We ran dielectric-dependent range-separated hybrid r2SCAN on CO at an tellurium site in freestanding monolayer 2H-MoTe2 (remark: such values missed their lab check) and found that its transition level ε(+1/0) measured from the VBM is 0.19 eV, its transition level ε(+1/0) measured down from the CBM is 1.71 eV, its (+1/0) charge transition level relative to the vacuum level is -5.21 eV, its transition level ε(0/-1) measured from the VBM is 1.28 eV, its transition level ε(0/-1) measured down from the CBM is 0.63 eV and its (0/-1) charge transition level relative to the vacuum level is -4.12 eV.
When the reaction RuO4 → RuO3* + O* at a full inhibitor layer of CF3COOH (bound by CF3COOH → C2O2F3* + ½ H2; 6.1 per nm²), less one molecule per cell, on bare Cu(111) (1.48 nm² cell, gas at 10 Pa) is calculated with transition-state theory on rev-vdW-DF2//r2SCAN+rVV10 (remark: not checked against measurements; its electronic state is in doubt; the inhibitors move aside, over an unknown barrier; with estimated vibrations), the activation energy of the reaction from the adsorbed state, from the local Arrhenius slope at 250 °C is 1.02 eV, the log10 of the rate constant from the adsorbed state in s⁻¹ at 250 °C is 3.3, the common logarithm of the rate coefficient for the reverse process (per second) at 250 °C is 9.0 and the log₁₀ of the forward reaction rate per surface site (s⁻¹) at 250 °C, back reaction ignored is 3.3.
When Lu5Pt3 [P63/mcm] (r2SCAN structure) is calculated with HSE06 + Boltzmann transport with a constant relaxation time (remark: the same calculation in r2SCAN missed its lab check on Hall coefficients for a constant mean free path; a component's sign depends on the scattering that is assumed), the ordinary Hall coefficient for B ∥ a and ωcτ ≪ 1 at 295 K (RH < 0 for electrons) is 2.42 ×10⁻¹⁰ m³/C, the low-field ordinary Hall coefficient RH at 295 K for B ∥ c is 0.314 ×10⁻¹⁰ m³/C and the orientationally averaged weak-field ordinary Hall coefficient at 295 K is 1.72 ×10⁻¹⁰ m³/C.
When a C atom (in CH3; bonded to 3 H, and to Ir of the surface; one of 2 alike) of reacted InMe3 (split into CH3In (on Ir) and 2 × CH3 (on Ir)) on clean Ir(111) (adsorbate coverage of 0.98 per nm²) is calculated with r2SCAN ΔSCF on r2SCAN+rVV10 geometries (remark: its lab check passed, but had no case like this; other products may be lower), the EB(C 1s) (EF = 0, calibrated to one experimental line) is 282.73 eV.
We ran PBE0-D3(BJ)/SMD//B3LYP-D4 with 12 explicit outer waters on the aqueous half-reaction [Fe(NH3)(H2O)5]³⁺ + e⁻ ⇌ [Fe(NH3)(H2O)5]²⁺ (remark: the method's mean absolute error on like measurements is 0.19 V) and found that its standard electrode potential vs SHE is 0.92 V.
We ran r2SCAN+rVV10 on SbBr3 adsorbate on a hydroxylated α-Al2O3(0001) surface with a bridging OH coverage of 15.3 per nm² (adsorbed without dissociation, 0.73/nm²) and found that its deformation energy of the surface is 1.39 eV, its adsorbate distortion energy is 1.44 eV, its interaction term of the adsorption energy, with adsorbate and surface in their deformed geometries is -4.14 eV, its nonlocal vdW term of the adsorption energy is -0.53 eV, its ΔZPE of adsorption is 0.01 eV and its highest harmonic vibrational frequency of the adsorbate is 198 cm-1.
When an O atom (bonded to 2 In, 1 Ga and 1 Zn at 1.84 to 2.41 Å) in InGaZnO4 in the amorphous phase (quenched sample no. 3, free of defects) is calculated with HSE06 on r2SCAN geometries (remark: such values missed their lab check; a learned potential made the glass), the ¹⁷O C_Q is -3.51 MHz.
We ran r2SCAN meta-GGA on Rh on Mo's site at the top of the slip by 1/2[1-11] on (110) in Mo [Im-3m] (remark: not checked against measurements) and found that its E_seg at the site nearest the fault plane, negative for binding is -0.814 eV and its Δγ per 1% of sites (dilute random solution estimate) is -48.1 mJ/m².
When a Hf atom (in C7H12HfNO; bonded to O, N and 5 C, and to O of the surface) of the adsorbed product of the step O-Hf(C5H5)(NMe2)2* + H2O → O-Hf(C5H5)(NMe2)(OH)* + HNMe2 (earlier: HfCp(NMe2)3 binds at O-H and loses NMe2 as HNMe2) on α-cristobalite SiO2(101) with 4.9 single silanols per nm² (coverage 0.61 per nm²) is calculated with r2SCAN on r2SCAN+rVV10 geometries (remark: the product may have lower forms), the Bader charge on Hf in the ground state is 2.41 e, the final-state Bader charge of Hf, including the core-hole charge is 2.44 e and the Bader electrons gained by the adsorbate upon core-hole creation (overestimates the charge transfer) is 0.20.
When the V_Ni–B complex in NiAl [No. 221] (B with 8 Al and 6 Ni neighbors, incl. vacancy formation, μ_B from B2H6 with H2 released, μ_Ni from pure Ni) is calculated with PBEsol on rescaled r2SCAN geometries (remark: not checked against measurements), the solution energy without ZPE correction is 2.73 eV and the solution energy with zero-point vibrational energy (ZPVE) evaluated at the r2SCAN level is 2.34 eV.
When a neutral Mn atom interacting with a neutral Zn atom in vacuum (lowest electronic state found, relative to the separated-atom limit) is calculated with scalar-relativistic CCSD(T) (remark: not checked against measurements), the interaction energy at a separation of 0.25 Å is 8034.6 eV, the interaction energy at a separation of 0.3 Å is 5203.2 eV, the interaction energy at a separation of 0.35 Å is 3562.1 eV, the interaction energy at a separation of 0.4 Å is 2498.5 eV, the interaction energy at a separation of 0.45 Å is 1716.8 eV and the interaction energy at a separation of 0.5 Å is 1204.4 eV.
When a neutral Ru atom interacting with a neutral In atom in vacuum (lowest state found, classical two-body scattering using the repulsive portion of V(R), COM collision energy) is calculated with scalar-relativistic PBE0 (remark: not checked against measurements), the transport cross section at 100 eV is 5.20 Å², the transport cross section at 300 eV is 3.31 Å², the transport cross section at 1000 eV is 1.86 Å² and the transport cross section at 3000 eV is 1.03 Å².
We ran optB88-vdW//r2SCAN+rVV10 on the reaction Ru(tmm)(CO)3 → Ru(tmm)(CO)2* + CO (Ru(tmm)(CO)3 = tricarbonyl(trimethylenemethane)ruthenium) on β-Si3N4(0001) slab carrying 6.0 OH and 6.0 NH surface groups per nm² (1.50 nm² supercell) (remark: r2SCAN+rVV10 missed its lab check on barriers; the slab has a lower form) and found that its barrier height measured from the adsorbed state is 1.64 eV and its transition-state energy relative to the separated reactants is 0.94 eV.
We ran r2SCAN meta-GGA on Ta [No. 229] (under uniaxial compression along [110], all other stress components relaxed) (remark: not checked against measurements) and found that its theoretical compressive strength at the first true-stress peak is 12.9 GPa, its compressive engineering strain at peak stress is 11.2 % and its ideal strength to Young's modulus ratio is 0.072.
When the elementary step N2H4* → 2NH2* on the Ni(111) surface is calculated with r2SCAN+rVV10//rev-vdW-DF2 (remark: the same calculation in rev-vdW-DF2 missed its lab check), the energy barrier for the surface reaction from the adsorbed initial state is 0.63 eV and the Ea,app (from the gas-phase reactant) is -0.83 eV.
We ran ωB97X-D3(BJ) on the gas-phase ligand exchange Hf(N(CH3)2)4 + BH3 → HfH(N(CH3)2)3 + BH2N(CH3)2 and found that its Hf–H internuclear separation for the new bond in the first-listed product is 1.90 Å, its Mayer bond order of the first product's new hafnium–hydrogen bond is 0.98, its charge on Hf in the first product from Hirshfeld population analysis is 0.61 e, its B–N internuclear separation for the new bond in the second-listed product is 1.39 Å, its Mayer bond order of the new B-N bond in the second product is 1.45 and its Hirshfeld charge on B in the second product is 0.10 e.
When ZrO2:Mg (Pca2₁, 3.12% cation-site substitution, 1.56% of O sites vacant for charge balance) ((111) layer under equibiaxial strain of 0%, one Zr31MgO63 special quasi-random cell, domain-wall-free switching through Pbcm with oxygen displaced across the cation layers) is calculated with r2SCAN meta-GGA (remark: the same calculation in r2SCAN+rVV10 missed its lab check; real films switch at far lower fields), the intrinsic coercive field for forward switching, from the steepest slope of the energy path is 14.8 MV/cm and the backward intrinsic coercive field (maximum-slope estimate from the switching path) is 14.3 MV/cm.
We ran RPBE//rev-vdW-DF2 on the reaction Cu(CH3CH(CH2)CH3)* → Cu(CH3C(CH2)CH3)* + H* on Al-terminated θ-CuAl2(001) (remark: the barrier may be too low, as DFT didn't follow the whole path) and found that its energy barrier for the surface reaction from the adsorbed initial state is 0.86 eV.
We ran LAK on r2SCAN geometries on an In atom (bonded to 6 O; 3.61 Å from the defect) at interstitial H (charge -1; as H on metal; nearest metals In at 1.9 Å, In at 2.2 Å, In at 2.6 Å, In at 3.2 Å and In at 3.3 Å) in amorphous In-Ga-Zn-O (In:Ga:Zn = 10:1:1) (remark: such values missed their lab check, which had only other elements; a learned potential made the glass; usually not the lowest form at this charge) and found that its quadrupole coupling constant C_Q of ¹¹⁵In is 175 MHz.
When perovskite SrTiO3 with 1 substitutional W_Ti and 1 V_Sr in 4 formula units (lowest-energy configuration found, zero stress, space group P1) is calculated with DD-PBE0 on r2SCAN+rVV10 geometries (remark: not checked against measurements), the calculated energy band gap is 2.65 eV.
When a free-standing (010) film of 2 cation layers cut from antipolar orthorhombic (Pbca) HfO2 (indexed on a 10.0 × 5.2 × 5.0 Å cell, bare) is calculated with PBEsol on r2SCAN+rVV10 geometries (remark: not checked against measurements; the film left that phase as it relaxed, and what it became depends on the search), the slab energy in excess of the bulk crystal divided by the total area of both surfaces is 1.347 J m⁻², the energy difference E − Em (m: bulk monoclinic P21/c phase) is 1099.4 meV per cation and the size of the vacuum-level shift from one face to the other is 0.00 eV.
When gas-phase negative ion formation via e⁻ + CF3CF2CH3 → CH3CFCF3 + F⁻ (parent molecule: 1,1,1,2,2-pentafluoropropane) is calculated with PBE0-D3(BJ)//ωB97X-D3(BJ) (remark: not checked against measurements), the 0 K thermochemical threshold energy is 1.67 eV.
We ran r2SCAN+rVV10 on the reaction Si-O + H2O → Si-OH + H-O of one molecule with one Si-O bond in amorphous Si28B6P4O75 (BPSG, 3 B : 2 P : 14 Si) (scission of a representative 1.62 Å bond, with 4 O around the attacked silicon and 2 Si subtending 143° at the leaving oxygen) (remark: not checked against measurements; the glass is a bond-switching model) and found that its ΔE(free molecule + empty glass → pre-reaction complex) is -0.34 eV.
When aluminum-on-platinum-site plus platinum monovacancy pair in Pt2Al3 [No. 164] is calculated with r2SCAN + transition-state theory with r2SCAN vibrations (remark: this method missed its lab check on diffusion in compounds; a lower path may exist), the log10 of the defect diffusivity in the basal plane in cm²/s at 300 °C is -23.3.
When C2H2/TiN(100) with mixed N/Ti termination is calculated with detailed balance with unit sticking on rev-vdW-DF2 (remark: this method missed its lab check on binding energies), the log10 k_des(200 °C) in s⁻¹ is 9.9, the log10 k_des(300 °C) in s⁻¹ is 11.1 and the log10 k_des(400 °C) in s⁻¹ is 11.9.
We ran r2SCAN meta-GGA on the fcc Cu(111) / 4 atomic planes of CsCl-type RuAl(110) / fcc Cu(111) junction (stacked bottom to top, 18:8:18 surface unit cells, max. strain 1.6%, parallel close-packed directions, aligned electrodes) (remark: an idealized interface) and found that its d_int (RuAl to upper Cu) is 2.23 Å, its shortest Al-Cu distance across the top RuAl/Cu interface is 2.46 Å and its shortest Ru-Cu distance across the top RuAl/Cu interface is 2.45 Å.
We ran r2SCAN+rVV10 on the reaction HfCp(NMe2)3 → C11H22HfN3* + H* (by C-H scission; HfCp(NMe2)3 = (cyclopentadienyl)tris(dimethylamido)hafnium) at a full inhibitor layer of trimethoxy(phenyl)silane (bound by SiPh(OMe)3 → SiC9H13O3* + ½ H2; 1.3 per nm²), less one molecule per cell, on clean W(110) (1.48 nm² supercell) (remark: not checked against measurements; a spectator ligand has slipped on or left its metal) and found that its reaction energy with the products still adsorbed, referenced to the separated reactants is -2.63 eV.
When gaseous ZrCpMe3⁻ (doublet, anion of: (cyclopentadienyl)trimethylzirconium) is calculated with ωB97X-D3(BJ), the length of the shortest bond between central Zr and ligand C is 2.315 Å, the longest Zr–C distance from the central atom to a ligand is 2.627 Å, the smallest C–Zr–C bond angle is 90 deg, the maximum C-Zr-C angle is 117 deg, the smallest angle at Zr between C and a Cp ring centroid is 108 deg and the maximum C–Zr–Cp_cent angle is 144 deg.
When a Zn atom (bonded to 4 O; 2.63 Å from the defect) at interstitial H (charge +1; as a hydroxyl; nearest metals Ga at 2.5 Å, Zn at 2.6 Å, In at 2.7 Å, In at 2.9 Å and In at 3.1 Å) in amorphous In-Ga-Zn-O (In:Ga:Zn = 3:1:1) is calculated with HSE06 on r2SCAN geometries (remark: such values missed their lab check; a learned potential made the glass), the ⁶⁷Zn quadrupole coupling C_Q (eQV_zz/h) is -17.2 MHz.
We ran DFT-LDA on RP-phase Ba3Hf2O7 (stress-free, space group I4/mmm, the ideal Ruddlesden-Popper cell's axes a ≤ b, single domain at 0 K and fixed strain) and found that its static dielectric constant along a is 39.8, its static dielectric constant along b is 39.8 and its static dielectric tensor component εcc is 22.3.
We ran r2SCAN molecular dynamics on one impact of a neutral 15 eV Ar atom on p(2×2) asymmetric-dimer model of clean Si(100) (normal impact, in-plane distance from the aim point 1.79 Å for outermost-layer Si and 0.84 Å for Si at depth 1.4 Å, sample at 0 K, depths referenced to the topmost host atom, negative outward) (remark: one trajectory, not a mean) and found that its slab kinetic energy at 1.3 fs is 0.00 eV, its slab kinetic energy at 8.9 fs is 0.00 eV, its slab kinetic energy at 16.6 fs is 0.01 eV, its slab kinetic energy at 24.5 fs is 0.12 eV, its slab kinetic energy at 33 fs is 0.60 eV and its slab kinetic energy at 42.6 fs is 1.78 eV.
We ran LC-ωPBE-D3(BJ)/SMD//B3LYP-D4 on the aqueous-phase reaction in which H2O2 oxidizes the Si-H bond of a SiH(GeH3)F-H cluster used to model SiGe (reactants plus 3 explicit H2O, etchant conc. 1 M, multistep oxidative route) (remark: this method missed its lab check; in ωB97M-V/SMD it lies below a neighboring minimum, so is no barrier from that side) and found that its G(TS1) − G(separated reactants) for Si–O bond formation with H transfer at 25 °C is 31.5 kJ mol⁻¹.